{"formula": "Mn_6 on fully CH3-terminated Si(111) (one CH3 on each top Si atom)", "case": "most stable structure located, not reacted with the substrate", "xc": "HSE06+D3(BJ)//r²SCAN+rVV10", "remark": "the same calculation in r2SCAN+rVV10 missed its lab check; may include a change of the surface itself; includes a change of depth between the clusters; another search's cluster is lower in this method; rests on an intact structure that is metastable against reacting with the surface; its magnetic state differs between methods", "binding energy relative to separate adsorbed clusters of 4 and 2 atoms (positive if bound) [eV]": 2.27}
{"formula": "SiO2 on a Si(001) substrate (model #2)", "case": "Si dangling bond (backed by three Si, a model of the Pb1 centre) near the interface, 1.1 Å into the Si from interface 2, total charge 0, reaction: Si• + HF → Si-F + H", "xc": "HSE06", "remark": "one path at one site in one model; the released atom ends up bonded, not free; an end point may not be fully relaxed; not checked against measurements", "activation energy of the forward reaction [eV]": 1.32}
{"formula": "alpha-quartz GeO2", "sg": "P3121", "case": "vacancy of Ge, net spin 0 μB at charge 0 and 1 μB at charge -1, in a metastable form at charge -1", "xc": "HSE06 + one-dimensional multiphonon theory", "remark": "one charge is never the lowest (negative U); from an extrapolated curve; such values missed their lab check badly, and real capture can be far faster", "direct NMP electron capture cross section, 300 K, charge state 0 [cm²]": 1.2e-17, "direct NMP electron capture cross section, 150 K, charge state 0 [cm²]": 1.8e-20, "direct NMP electron capture cross section, 450 K, charge state 0 [cm²]": 1.5e-16, "nonradiative electron capture coefficient at 300 K, direct multiphonon emission, for a center initially in charge state 0 [cm³/s]": 2.2e-10, "apparent activation energy for thermally activated electron capture, from σn(T) near 300 K, capture at charge 0 [eV]": 0.19}
{"formula": "amorphous Al3O3N", "case": "reaction Al-N + HCl → Al-Cl + H-N of one molecule with one Al-N bond, at one 1.89 Å bond picked as typical, with the attacked Al bonded to 2 O and 2 N, and the leaving N to 4 Al at angles of 95°, 105° and 127° to the bond", "xc": "rev-vdW-DF2 on r²SCAN+rVV10 geometries", "remark": "the same calculation in r2SCAN+rVV10 missed its lab check on reaction energies; a learned potential made the glass; other bonds change too; the search is unsure in glasses with a metal; the molecule falls apart with no barrier", "net reaction energy E_rxn (reference: molecule in vacuum and empty glass matrix, negative values favorable) [eV]": 2.13}
{"formula": "initially bare MgO(100), then modified (O replaced by 2 F: 5.7 per nm²)", "case": "recoil ejection of Mg from the surface, kick along the outward normal to the Mg atom, which has 1 Mg-O and 4 Mg-F bonds to the surface and lies 0.16 Å below the highest atom, 1.41 nm² cell at 0 K", "xc": "r²SCAN molecular dynamics", "remark": "not checked against measurements", "threshold recoil energy [eV]": 13.1, "threshold recoil energy normalized to the frozen-atom removal energy": 1.10}
{"formula": "α-cristobalite SiO2(101) with 4.9 single silanols per nm²", "case": "band of the rock of CH3 bonded to N (mixed with the antisymmetric deformation of CH3 bonded to N; the highest in wavenumber of 3 such; 3 modes per cell) at the reacting site after the step La-O-H* + Hf(NMe2)4 → La-O-Hf(NMe2)3* + HNMe2 (earlier: LaCp3 binds at O-H and loses Cp as CpH, then H2O replaces the grafted group's Cp with OH, releasing CpH (twice)), 1.6 nm² cell", "xc": "PBEsol", "remark": "not checked against measurements; another conformer than in r2SCAN+rVV10; other bonds also changed, which the equation doesn't show; the product may have lower forms; rough, from few k-points", "IIR per cell (in-plane, x + y) [km/mol]": 120}
{"formula": "amorphous mixed oxide of indium, gallium and zinc in the atomic proportions 3:1:1", "case": "metal with the most spin at an O vacancy holding one H (charge 0; with one electron trapped on metals)", "xc": "HSE06 on r²SCAN geometries", "remark": "not checked against measurements; a learned potential made the glass; this method's Ga and In couplings were 30 to 70% too small in two measured radicals; the isotropic part lacks core polarization; such forms are almost never the stable ones; most sites may ionize in a larger cell; some sites aren't minima in HSE06; some sites have a separate and much higher structure than the next lower charge's", "mean signed A_iso of ⁶⁹Ga over 4 sites where that is Ga [MHz]": 2773, "lowest isotropic hyperfine constant a_iso for ⁶⁹Ga of 4 sites where that is Ga [MHz]": 1151, "maximum isotropic ⁶⁹Ga HFC over 4 sites where that is Ga [MHz]": 3766, "variation (1σ) of the isotropic hyperfine coupling constant of the ⁶⁹Ga nucleus over 4 sites where that metal is Ga [MHz]": 1217}
{"formula": "the reaction WH2Cp2* + O* → WH2(Cp)* + cyclo[CH(O)CHCHCHCH]* on W(110)", "xc": "optB88-vdW//rev-vdW-DF2", "remark": "the same calculation in rev-vdW-DF2 missed its lab check; an adsorbate's ring lies on the surface, and has nearly left its metal; the saddle is only one stage's, and another may be higher; a lower path, on which other bonds change too, may exist; DFT didn't follow the whole path", "ΔE‡ from the separately adsorbed reactants [eV]": 2.20}